First-principles data

mBEEF gives CuNi₃ (P4/mmm, No. 123) a volume of 10.6 Å³/atom.
rev-vdW-DF2 gives AuPS₂ (Pm, No. 6) (+2% equibiaxial strain in (100)) a lowest optical phonon at the zone centre (negative if imaginary) of 77.55 cm⁻¹.